Relaxed structures from a DFT study of N on O's site near the interface of amorphous Al2O3 on amorphous InGaZnO4

They can include metastable forms and reference structures, such as a clean host or a free molecule. Learned potentials proposed many of the starting structures, and made any amorphous part.

A periodic cell (Al104Ga40In40NO315Zn40, charge +3), relaxed in HSE06:
540
Lattice="11 11 0 -11 11 0 0 0 25.6374" pbc="T T T"
O -3.459 9.449 0.191
O 7.616 9.431 0.207
O 0.232 9.877 0.209
O 0.294 20.901 0.218
Ga -2.707 3.72 0.297
Ga -2.681 14.743 0.267
In 2.576 3.889 0.455
Zn 7.032 11.246 0.542
O -5.303 7.159 0.631
Zn -4.078 11.225 0.631
Zn -7.433 11.49 0.642
In 2.599 14.837 0.556
O 5.673 7.171 0.673
Zn 3.624 11.473 0.763
In 3.515 7.333 0.854
In -7.428 7.445 1.032
O 1.375 7.67 1.016
In -1.645 9.044 1.009
In -1.553 20.02 1.006
O -2.036 5.283 1.096
In -0.093 6.125 1.089
Ga -5.277 16.285 1.067
O -2.016 16.31 1.065
Ga 5.696 16.281 1.055
In -0.037 17.093 1.076
O 1.387 18.667 1.076
O -5.133 14.243 1.175
O 5.893 14.196 1.204
O 3.847 5.342 1.324
O 3.845 16.328 1.302
O -1.924 2.633 1.606
Zn -0.022 2.906 1.604
O -7.652 9.775 1.562
O -7.857 13.183 1.615
O -1.938 13.658 1.582
Zn -0.037 13.836 1.597
O 0.456 0.99 1.707
O 0.37 11.924 1.716
Zn 1.327 9.519 1.818
Zn -9.518 9.562 1.796
O 3.127 13.111 1.791
N 3.174 9.993 2.143
O 0.918 15.414 2.12
O 0.907 4.51 2.161
O 6.099 11.282 2.232
O -5.216 11.264 2.303
O -2.238 10.555 2.42
O -1.353 7.526 2.507
O 3.772 8.715 2.461
O 8.939 10.482 2.471
Ga -5.257 13.086 2.532
O -1.36 18.506 2.524
Ga 5.825 13.027 2.554
O -4.622 5.515 2.847
O -4.63 16.665 2.895
Zn -2.493 16.778 2.932
Zn -2.555 5.764 2.957
O -6.724 7.644 3.035
Ga -0.686 11.281 3.049
Ga 10.473 11.271 3.05
In -6.751 9.817 3.445
O 3.149 10.726 3.354
Ga -8.149 12.992 3.394
Zn -2.119 2.802 3.501
O 0.35 9.741 3.54
Zn -2.241 13.852 3.462
O 0.461 20.688 3.474
O 1.111 6.867 3.64
Ga 2.883 12.752 3.612
O 1.068 17.706 3.648
O -3.898 13.01 3.794
Ga 1.426 5.028 3.872
In 7.399 10.703 3.899
O 7.226 12.935 3.928
O -6.411 13.7 3.887
Zn 4.952 15.606 3.896
Ga 1.339 15.852 3.852
Ga -0.25 18.951 3.935
Zn 2.913 7.453 4.042
Ga -0.314 7.993 3.972
In -3.683 10.832 4.046
O 4.654 13.533 3.97
Zn -5.992 15.688 3.967
O -8.071 11.347 4.141
O -1.638 15.493 4.218
Zn 2.88 18.074 4.239
O 1.747 3.101 4.322
O -1.658 4.475 4.276
In -5.004 7.245 4.255
O 3.262 5.422 4.431
In 6.184 7.289 4.412
O -5.003 9.302 4.384
O 5.971 9.287 4.385
O -0.932 12.468 4.43
O 1.65 13.951 4.365
O -0.798 1.427 4.455
O 3.19 16.122 4.474
O -3.093 6.853 4.958
Zn -9.361 10.14 5.015
Zn 1.572 10.181 5.031
O -8.011 8.788 5.101
In 4.402 10.357 5.215
O -2.99 17.813 5.161
Ga 6.031 13.405 5.337
O 2.926 8.765 5.426
O -2.296 10.03 5.414
O 2.855 11.815 5.422
Ga -5.234 13.343 5.432
O 6.268 15.196 5.431
Zn 0.046 3.052 5.548
Zn -0.111 14.083 5.539
O -4.699 15.128 5.485
O 8.514 10.114 5.625
O 0.791 15.935 5.74
O -0.363 19.162 5.736
O 0.856 4.951 5.762
O -0.398 8.088 5.78
O 5.972 11.714 5.944
O -4.457 11.784 5.894
In -2.713 4.986 5.966
In 2.729 3.942 6.124
O -5.992 6.716 6.087
O 5.122 6.791 6.137
In -2.56 15.861 6.054
In 2.591 14.889 6.151
In 9.81 11.525 6.429
In -1.435 11.625 6.365
In -2.406 8.215 6.52
O -6.823 13.37 6.591
Zn 0.222 6.474 6.733
O -10.151 10.724 6.705
O 0.576 10.715 6.726
Zn 0.359 17.562 6.677
In -2.281 19.18 6.681
O -1.71 13.813 6.75
In -7.084 8.258 6.894
O -1.288 2.605 6.984
O 1.478 2.537 7.093
Zn -8.321 11.898 7.068
Zn -5.23 16.248 7.053
In 3.713 7.79 7.231
Zn 2.079 11.987 7.203
O 1.178 13.699 7.216
O 4.499 9.888 7.294
O -6.87 10.37 7.268
O 4.237 14.628 7.292
Zn 5.579 16.197 7.282
O -1.65 6.282 7.373
O -1.451 17.216 7.409
O 1.771 18.666 7.584
O 4.017 4.527 7.729
O 1.571 7.599 7.718
O -4.013 8.765 7.743
In 6.529 10.64 7.724
In -4.643 10.782 7.655
O -3.587 4.374 7.783
Ga 0.647 9.231 7.825
Ga 0.847 20.279 7.879
O -3.672 15.629 7.976
O 7.199 8.65 8.068
O 8.472 11.422 8.115
O -2.569 11.486 8.114
O 3.787 5.702 8.523
In 8.091 13.53 8.534
Ga -6.597 13.566 8.5
In -2.981 13.628 8.516
O -1.009 9.063 8.644
O -4.913 12.835 8.626
O -0.842 20.044 8.624
In 0.239 2.996 8.738
O 6.111 12.734 8.686
Ga 4.445 13.47 8.684
O 3.268 11.997 8.829
Zn -2.42 5.444 9.01
O -6.821 8.303 9.008
In 0.254 14.115 9.024
O -5.356 5.986 9.118
Ga 3.921 10.08 9.085
O -7.725 12.108 9.073
Zn -2.287 16.546 9.051
O 1.929 9.716 9.241
Ga -7.127 10.193 9.162
O 4.181 8.211 9.278
O -9.035 9.714 9.347
O -0.012 1.082 9.506
O -1.548 3.755 9.64
In -4.771 8.019 9.558
O 0.016 12.118 9.55
O -1.584 14.789 9.648
Zn 2.256 18.589 9.574
Zn 1.897 7.688 9.726
O 5.67 10.328 9.827
O -5.317 10.357 9.755
In 6.294 8.104 9.903
In -1.623 10.956 9.926
O 1.639 3.885 9.982
In 9.405 10.904 9.96
Ga -1.244 7.915 10.122
Zn 1.682 11.402 10.145
O -6.611 14.422 10.141
O 1.746 14.992 10.058
O -2.88 7.014 10.173
Zn -9.365 11.426 10.164
Ga -0.957 18.948 10.155
O 4.412 14.418 10.296
O -2.612 18.052 10.263
Ga 4.058 5.262 10.412
O 0.167 6.839 10.366
O 0.496 17.912 10.392
Zn -4.824 12.156 10.547
Ga 4.661 16.273 10.457
Zn 6.23 12.063 10.635
O -2.9 12.524 10.573
O 8.128 12.459 10.599
O 3.195 17.442 10.814
O 5.454 6.357 10.948
O 2.78 6.589 10.977
Ga 2.838 2.918 11.1
O -1.331 9.391 11.287
Ga 2.831 14.04 11.272
O -1.193 20.392 11.332
In 1.061 5.306 11.55
O -8.845 12.375 11.717
O 2.154 12.4 11.677
In 1.231 16.4 11.676
In -1.797 2.808 11.776
In -1.847 13.833 11.814
Ga 4.195 7.604 11.87
O -7.634 9.383 11.871
O -5.545 5.922 12.024
Zn -3.484 6.252 12.007
Ga -6.786 7.559 11.999
O -5.131 8.486 11.962
O 3.319 9.352 11.951
O 5.893 8.586 12.097
Zn -2.95 17.372 12.076
O 3.138 4.38 12.165
O -5.776 12.263 12.196
O -0.053 14.712 12.242
O -0.03 3.65 12.285
O 5.238 12.219 12.262
O -2.846 4.515 12.402
Zn -6.026 10.362 12.427
O -2.876 15.571 12.418
Zn 4.962 10.343 12.562
O 2.881 15.292 12.556
O -0.86 1.065 12.837
O -0.889 12.12 12.815
Ga 0.955 1.257 13.105
Ga -1.247 8.936 13.078
Ga 0.927 12.319 13.069
O -2.721 7.755 13.192
Ga -1.143 20.047 13.165
Ga 2.144 9.249 13.329
O -2.649 18.859 13.275
O 0.548 8.258 13.375
Ga -8.699 9.121 13.375
O 3.823 7.011 13.532
Zn 4.381 15.926 13.508
O 3.283 18.35 13.536
O 0.563 19.298 13.465
Zn 4.197 5.029 13.619
O 0.679 5.583 13.615
Ga -5.12 13.144 13.639
Ga -4.333 8.453 13.75
Ga 5.953 13.037 13.719
O -3.256 13.25 13.744
O 0.534 16.658 13.657
Ga 6.688 8.466 13.842
O 7.806 13.181 13.775
O -5.172 14.969 13.915
O -4.759 10.21 14.048
O -9.436 10.759 13.958
O 1.492 10.826 13.985
O 5.903 14.842 14.011
Al 0.092 3.995 14.086
Al -3.224 4.061 14.067
Al 0.06 15.022 14.062
Al -3.263 15.11 14.08
O 6.257 10.224 14.161
O 1.108 2.571 14.324
O 1.08 13.601 14.306
Al 0.658 6.958 14.623
O -1.491 9.946 14.565
O 9.527 9.967 14.69
Al 0.638 18.006 14.705
O -1.534 3.814 14.845
In -1.721 12.095 14.799
In 9.305 12.077 14.84
O -1.559 14.805 14.834
O -3.51 5.586 15.039
O 3.063 9.148 14.982
O -7.845 9.243 15.123
O -3.498 16.619 15.061
O -5.226 7.625 15.229
Al 3.735 7.473 15.323
O 5.792 7.627 15.312
O -5.676 12.508 15.328
Al -7.332 7.518 15.351
O 5.336 12.482 15.408
O 4.162 16.716 15.377
O 4.174 5.685 15.588
O 2.027 6.766 15.65
O -0.79 7.226 15.555
Al -4.827 10.971 15.639
Al -9 10.45 15.697
Al 1.996 10.418 15.722
Al 6.2 10.972 15.748
O -0.78 18.255 15.692
O 3.102 3.435 15.84
O 1.998 17.778 15.752
Al -5.136 5.715 15.85
O 3.1 14.428 15.852
Al -5.111 16.706 15.907
Al -1.14 8.97 16.007
Al 1.44 2.543 16.094
O 0.687 4.288 16.084
Al 2.468 5.071 16.147
Al -2.351 6.5 16.067
Al 1.434 13.536 16.072
O 0.681 15.281 16.089
Al 2.467 16.062 16.11
Al -2.353 17.521 16.135
O -3.183 11.339 16.193
Al -1.134 19.996 16.168
O 7.84 11.341 16.268
O -8.713 12.027 16.324
O 2.283 12.016 16.305
O -0.429 1.897 16.448
O -2.765 8.265 16.369
O 8.208 8.281 16.418
O 0.479 9.644 16.379
O -0.435 12.881 16.408
Al -6.376 13.784 16.424
Al 4.617 13.79 16.444
O 0.527 20.666 16.393
Al -1.146 3.592 16.673
Al -1.136 14.574 16.663
O -5.443 9.779 16.779
O 5.534 9.776 16.84
O -5.16 15.071 16.768
O 5.779 15.122 16.79
Al -4.446 8.254 16.924
Al 6.535 8.247 16.977
O -2.043 5.154 17.2
O 8.112 13.821 17.248
O -2.042 16.127 17.212
O -7.02 7.677 17.3
O 3.958 7.694 17.306
O -2.86 13.785 17.25
O -4.296 6.418 17.356
O -4.286 17.402 17.402
Al -3.685 4.328 17.628
O 2.727 10.146 17.617
O -8.235 10.181 17.693
Al -3.657 15.279 17.657
Al -6.774 9.324 17.842
Al -3.072 12.137 17.773
Al 7.92 12.181 17.814
O 2.502 5.244 17.896
Al 4.196 9.323 17.876
O -6.671 12.952 17.93
O 4.31 12.953 17.948
O 2.539 16.223 17.872
O 1.563 2.604 18.068
Al 0.976 9.579 18.101
Al 2.648 12.072 18.146
O 1.555 13.586 18.059
Al 1.031 20.596 18.099
Al -8.335 12.079 18.152
Al 2.755 17.887 18.346
Al 2.759 6.899 18.365
O -0.656 3.525 18.502
O -0.646 14.51 18.502
O -0.802 20.105 18.516
Al -0.084 1.805 18.65
O 1.393 7.954 18.588
O -0.782 9.101 18.606
O -4.488 11.542 18.646
O 1.397 18.96 18.582
Al 1.152 4.32 18.669
O -4.252 8.513 18.706
O 6.502 11.558 18.668
O -1.636 11.804 18.737
Al -0.08 12.795 18.67
Al 1.179 15.309 18.651
O 6.739 8.5 18.754
O -10.103 11.221 18.829
O 0.913 11.213 18.834
O 9.356 11.826 18.761
O 0.119 5.76 18.913
O 0.147 16.75 18.904
Al -3.784 6.801 19.146
Al -1.537 5.061 19.22
Al -1.51 16.049 19.214
Al -3.765 17.786 19.169
O -3.518 4.75 19.333
O -2.051 6.845 19.337
Al -0.301 7.446 19.295
O -2.028 17.838 19.315
Al -0.281 18.442 19.269
O -3.503 15.737 19.352
Al -5.855 12.52 19.471
Al 5.125 12.52 19.488
O -6.433 9.358 19.626
O 4.557 9.365 19.642
Al 9.498 10.305 19.643
Al -1.503 10.312 19.669
Al -4.605 9.978 19.791
Al 6.392 9.99 19.808
O -7.633 11.903 19.881
O 3.358 11.87 19.88
O 3.484 17.739 19.949
O 3.506 6.742 19.954
O -5.035 6.395 20.347
O 1.913 15.236 20.348
O 0.474 1.928 20.445
O 1.898 4.261 20.358
O 5.987 6.394 20.373
O -2.994 10.185 20.505
O 8.013 10.182 20.505
O 0.483 12.917 20.462
O -4.998 13.813 20.456
O 5.992 13.815 20.462
Al -6.14 7.773 20.73
Al 4.881 7.777 20.725
Al -10.012 11.21 20.713
Al 0.995 11.207 20.741
O -8.919 9.772 20.835
Al -4.819 15.626 20.797
Al 6.163 15.632 20.789
O -1.215 4.706 20.941
O 2.068 9.761 20.853
Al -7.229 10.48 20.931
O -5.41 11.364 20.875
O 5.583 11.366 20.897
O -1.21 15.71 20.939
O 0.107 7.477 21.017
Al 3.761 10.463 20.963
O 0.112 18.491 20.998
Al 2.976 5.488 21.067
O -0.549 10.408 21.098
Al 2.969 16.479 21.065
O -0.537 21.37 21.069
O -4.789 8.793 21.445
Al 1.324 3.007 21.474
O 6.213 8.802 21.47
Al 1.333 14.004 21.485
O 4.4 4.59 21.654
O 4.387 15.574 21.665
Al 0.076 5.778 21.801
Al 1.662 8.177 21.758
Al -4.383 12.671 21.811
Al 6.609 12.68 21.819
Al 0.067 16.79 21.8
Al 1.675 19.18 21.75
O -7.378 8.25 21.988
O 3.638 8.274 21.973
O 1.846 6.303 22.149
Al -3.404 9.627 22.126
Al 7.61 9.634 22.133
O 1.831 17.292 22.139
O -2.723 13.356 22.247
O 8.277 13.357 22.235
O -3.806 4.855 22.301
O -3.8 15.859 22.314
Al -2.119 4.21 22.383
Al -2.104 15.214 22.393
O -9.993 11.479 22.523
O 2.7 13.445 22.536
O -8.292 13.459 22.499
O 0.467 3.991 22.627
O 1.024 11.46 22.568
O 0.454 14.981 22.625
O -7.121 10.937 22.738
O 3.877 10.929 22.767
Al -0.396 10.251 22.872
Al -6.839 14.365 22.905
Al 4.149 14.363 22.939
Al -0.374 21.24 22.856
O -1.945 9.075 22.976
O 9.073 9.08 22.98
O -3.993 11.113 23
O 7.016 11.117 23.012
O -1.203 5.926 23.079
O -5.38 13.395 23.119
O 5.615 13.387 23.137
O -1.223 16.939 23.065
O 0.748 8.855 23.248
Al -8.518 11.851 23.285
O 0.786 19.868 23.253
Al 2.488 11.839 23.356
O -5.963 6.455 23.611
Al -6.851 7.918 23.611
Al 4.18 7.976 23.588
Al -4.427 5.742 23.705
O 5.028 6.487 23.653
Al -1.735 7.453 23.72
Al -5.637 10.838 23.709
Al 5.369 10.857 23.726
Al -4.426 16.768 23.704
Al -1.728 18.459 23.735
Al 8.731 12.731 23.837
Al -2.287 12.718 23.854
O -1.664 3.54 24.198
O -3.42 7.143 24.176
O -5.64 9.132 24.222
O -1 11.524 24.18
O 10.017 11.539 24.174
O -1.645 14.527 24.204
O -3.418 18.161 24.198
Al 0.116 3.938 24.309
O 5.381 9.152 24.264
Al 0.153 14.881 24.317
O 2.832 8.131 24.701
O 4.067 14.436 24.716
O -6.917 14.491 24.674
O 2.841 19.041 24.748
O -8.837 11.541 24.944
Al 1.007 8.395 24.956
O 2.199 11.462 25.026
Al -5.268 13.648 25.001
Al 5.724 13.633 25.027
Al 1.06 19.386 24.973
O -4.319 4.581 25.092
O 7.527 12.962 25.142
O -4.3 15.614 25.09
O 1.028 5.136 25.199
O -0.763 7.645 25.195
Al -4.468 8.193 25.16
Al 6.551 8.205 25.21
O -5.791 11.814 25.204
O 5.204 11.805 25.229
O -3.493 12.964 25.157
O 1.046 16.077 25.209
O -0.71 18.642 25.184
O 0.614 2.587 25.333
O 0.642 13.521 25.325
Al 0.464 0.739 25.479
Al 0.464 11.7 25.497
